| crystal | space group | functional | result |
|---|---|---|---|
| tetragonal SrAgTeF | P4/nmm | r2SCAN | average volume per atom 22.8 Å³/atom |
| rhombohedral LaLuAl2O6 | R32 | HSE06 | enthalpy of formation -3.38 eV atom⁻¹ |
| LiCl·6H2O | P-1 | r²SCAN+D3 | average volume per atom 8.3 Å³/atom |
| rhombohedral Mg3SiTe | R3c | PBE | enthalpy of formation -0.31 eV atom⁻¹ |
| orthorhombic Mg5NiMnO8 | Immm | PBE | magnetic moment per atom 0.33 Bohr magnetons per atom |
| cubic TaRhSn | F-43m | r²SCAN+rVV10 | magnetic moment per atom 0.00 Bohr magnetons per atom |
| cubic LiTiMnH6 | F-43m | r2SCAN | magnetic moment per atom 0.00 Bohr magnetons per atom |
| tetragonal Si2(CN2)N2 | P42/m | r2SCAN | calculated Eg 4.08 eV |
| In7GeIrO8 | F-43m | PBE | average volume per atom 16.1 Å³/atom |
| LiNiSi | P4/nmm | r2SCAN | enthalpy of formation -0.36 eV atom⁻¹ |
| Au4I3Cl | Imm2 | HSE06 | calculated Eg 2.23 eV |
| orthorhombic AgSrI | Pnma | HSE06 | calculated lowest direct bandgap 0.69 eV |